{"formula": "NaMgAs", "sg": "P4/nmm", "xc": "r2SCAN", "electron density of states mass [m_e]": 0.17, "effective density of conduction states at 300 K [per cm³]": 1.8e+18, "distance to the next conduction band [eV]": 0.44, "hole mass [m_e]": 0.67, "hole density of states mass [m_e]": 3.3, "effective density of valence states at 300 K [per cm³]": 1.5e+20}
{"formula": "Ac2O2Te", "sg": "I4/mmm", "xc": "r2SCAN", "electron density of states mass [m_e]": 0.48, "effective density of conduction states at 300 K [per cm³]": 8.5e+18, "distance to the next conduction band [eV]": 0.44, "hole mass [m_e]": 0.63, "hole density of states mass [m_e]": 4.1, "effective density of valence states at 300 K [per cm³]": 2.1e+20}
{"formula": "C13H16N4O7", "sg": "P-1", "xc": "r2SCAN+rVV10", "electron density of states mass [m_e]": 11, "effective density of conduction states at 300 K [per cm³]": 8.5e+20, "distance to the next conduction band [eV]": 0.01, "hole mass [m_e]": 14, "hole density of states mass [m_e]": 11, "effective density of valence states at 300 K [per cm³]": 9.2e+20}
{"formula": "C6H6AgNO2", "sg": "P2_1/c", "xc": "r2SCAN+rVV10", "electron density of states mass [m_e]": 6.8, "effective density of conduction states at 300 K [per cm³]": 4.5e+20, "distance to the next conduction band [eV]": 0.00, "hole mass [m_e]": 4.3, "hole density of states mass [m_e]": 5.6, "effective density of valence states at 300 K [per cm³]": 3.4e+20}
{"formula": "Na2LiSbCl6", "sg": "R3", "xc": "r2SCAN+rVV10", "electron density of states mass [m_e]": 6.6, "effective density of conduction states at 300 K [per cm³]": 4.2e+20, "distance to the next conduction band [eV]": 0.03, "hole mass [m_e]": 5.5, "hole density of states mass [m_e]": 13, "effective density of valence states at 300 K [per cm³]": 1.1e+21}
{"formula": "CsPr(CO3)2", "sg": "P-1", "xc": "r2SCAN", "electron density of states mass [m_e]": 2.0, "effective density of conduction states at 300 K [per cm³]": 7e+19, "distance to the next conduction band [eV]": 0.17, "hole mass [m_e]": 20, "hole density of states mass [m_e]": 12, "effective density of valence states at 300 K [per cm³]": 1e+21}
{"formula": "C8H8HgN4S2", "sg": "Fdd2", "xc": "r2SCAN+rVV10", "electron density of states mass [m_e]": 5.7, "effective density of conduction states at 300 K [per cm³]": 3.4e+20, "distance to the next conduction band [eV]": 0.00, "hole mass [m_e]": 1.6, "hole density of states mass [m_e]": 3.9, "effective density of valence states at 300 K [per cm³]": 1.9e+20}
{"formula": "KLuGeS4", "sg": "P2_1", "xc": "r2SCAN+rVV10", "electron density of states mass [m_e]": 2.4, "effective density of conduction states at 300 K [per cm³]": 9.2e+19, "distance to the next conduction band [eV]": 0.23, "hole mass [m_e]": 1.0, "hole density of states mass [m_e]": 2.3, "effective density of valence states at 300 K [per cm³]": 8.6e+19}
{"formula": "Ag2SiS3", "sg": "P21/c", "xc": "r2SCAN", "electron density of states mass [m_e]": 0.27, "effective density of conduction states at 300 K [per cm³]": 3.6e+18, "distance to the next conduction band [eV]": 0.96, "hole mass [m_e]": 2.0, "hole density of states mass [m_e]": 3.3, "effective density of valence states at 300 K [per cm³]": 1.5e+20}
{"formula": "Sr3Lu2O5Br2", "sg": "I4/mmm", "xc": "r2SCAN", "electron density of states mass [m_e]": 0.42, "effective density of conduction states at 300 K [per cm³]": 6.8e+18, "distance to the next conduction band [eV]": 0.39, "hole mass [m_e]": 1.7, "hole density of states mass [m_e]": 4.5, "effective density of valence states at 300 K [per cm³]": 2.4e+20}
{"formula": "Pd2Sc2O7", "sg": "Fd-3m", "xc": "r2SCAN", "electron density of states mass [m_e]": 1.7, "effective density of conduction states at 300 K [per cm³]": 5.8e+19, "distance to the next conduction band [eV]": 0.00, "hole mass [m_e]": 2.4, "hole density of states mass [m_e]": 7.2, "effective density of valence states at 300 K [per cm³]": 4.8e+20}
{"formula": "C14H16O8S", "sg": "P21", "xc": "r2SCAN+rVV10", "electron density of states mass [m_e]": 6.2, "effective density of conduction states at 300 K [per cm³]": 3.9e+20, "distance to the next conduction band [eV]": 0.00, "hole mass [m_e]": 4.0, "hole density of states mass [m_e]": 3.6, "effective density of valence states at 300 K [per cm³]": 1.7e+20}
{"formula": "C13H18ClNO", "sg": "P-1", "xc": "r2SCAN+rVV10", "electron density of states mass [m_e]": 8.8, "effective density of conduction states at 300 K [per cm³]": 6.5e+20, "distance to the next conduction band [eV]": 0.02, "hole mass [m_e]": 32, "hole density of states mass [m_e]": 15, "effective density of valence states at 300 K [per cm³]": 1.5e+21}
{"formula": "La5O4(TeO3)2Cl3", "sg": "C2/m", "xc": "r2SCAN", "electron density of states mass [m_e]": 3.4, "effective density of conduction states at 300 K [per cm³]": 1.6e+20, "distance to the next conduction band [eV]": 0.44, "hole mass [m_e]": 3.3, "hole density of states mass [m_e]": 5.5, "effective density of valence states at 300 K [per cm³]": 3.2e+20}
{"formula": "rocksalt-derived Mg2NbN3", "sg": "C2/m", "xc": "r2SCAN", "electron density of states mass [m_e]": 0.52, "effective density of conduction states at 300 K [per cm³]": 9.4e+18, "distance to the next conduction band [eV]": 1.06, "hole mass [m_e]": 0.79, "hole density of states mass [m_e]": 1.3, "effective density of valence states at 300 K [per cm³]": 3.9e+19}
{"formula": "LaIrSbO6", "sg": "P312", "xc": "r2SCAN", "electron density of states mass [m_e]": 6.7, "effective density of conduction states at 300 K [per cm³]": 4.3e+20, "distance to the next conduction band of its spin [eV]": 2.44, "distance to the conduction bottom of the other spin [eV]": 2.34, "hole mass [m_e]": 3.2, "hole density of states mass [m_e]": 2.9}
{"formula": "CsBeVSe3", "sg": "Cmcm", "xc": "r2SCAN+rVV10", "electron density of states mass [m_e]": 3.3, "effective density of conduction states at 300 K [per cm³]": 1.5e+20, "distance to the next conduction band of its spin [eV]": 0.97, "hole mass [m_e]": 1.0, "hole density of states mass [m_e]": 2.0, "effective density of valence states at 300 K [per cm³]": 7.3e+19}
{"formula": "NaPuS2", "sg": "R-3m", "xc": "r2SCAN", "electron density of states mass [m_e]": 14, "effective density of conduction states at 300 K [per cm³]": 1.3e+21, "distance to the next conduction band of its spin [eV]": 0.05, "distance to the conduction bottom of the other spin [eV]": 1.16, "hole mass [m_e]": 0.69, "hole density of states mass [m_e]": 0.66}
{"formula": "Gd3InO6", "sg": "R-3", "xc": "r2SCAN", "electron density of states mass [m_e]": 0.49, "effective density of conduction states at 300 K [per cm³]": 8.7e+18, "distance to the next conduction band of its spin [eV]": 1.00, "hole mass [m_e]": 4.2, "hole density of states mass [m_e]": 8.7, "effective density of valence states at 300 K [per cm³]": 6.4e+20}
{"formula": "Rb3K(CO3)2", "sg": "P-3m1", "xc": "r2SCAN", "electron density of states mass [m_e]": 0.57, "effective density of conduction states at 300 K [per cm³]": 1.1e+19, "distance to the next conduction band [eV]": 1.67, "hole mass [m_e]": 5.3, "hole density of states mass [m_e]": 6.4, "effective density of valence states at 300 K [per cm³]": 4e+20}
{"formula": "TlAgCa2Br6", "sg": "R3", "xc": "r2SCAN+rVV10", "electron density of states mass [m_e]": 0.99, "effective density of conduction states at 300 K [per cm³]": 2.5e+19, "distance to the next conduction band [eV]": 1.04, "hole mass [m_e]": 4.2, "hole density of states mass [m_e]": 9.7, "effective density of valence states at 300 K [per cm³]": 7.5e+20}
{"formula": "YPuO5", "sg": "C2/c", "xc": "r2SCAN", "electron density of states mass [m_e]": 4.3, "effective density of conduction states at 300 K [per cm³]": 2.2e+20, "distance to the next conduction band of its spin [eV]": 0.02, "hole mass [m_e]": 3.2, "hole density of states mass [m_e]": 7.0, "effective density of valence states at 300 K [per cm³]": 4.6e+20}
{"formula": "LaMnCrO6", "sg": "P-31c", "xc": "r2SCAN+U", "electron density of states mass [m_e]": 2.6, "effective density of conduction states at 300 K [per cm³]": 1e+20, "distance to the next conduction band of its spin [eV]": 0.00, "distance to the conduction bottom of the other spin [eV]": 1.29, "hole mass [m_e]": 5.1, "hole density of states mass [m_e]": 9.0}
{"formula": "Rb2MnSbF6", "sg": "I4/mmm", "xc": "r2SCAN+U", "electron density of states mass [m_e]": 9.8, "effective density of conduction states at 300 K [per cm³]": 7.6e+20, "distance to the next conduction band of its spin [eV]": 1.20, "hole mass [m_e]": 7.9, "hole density of states mass [m_e]": 12, "effective density of valence states at 300 K [per cm³]": 1.1e+21}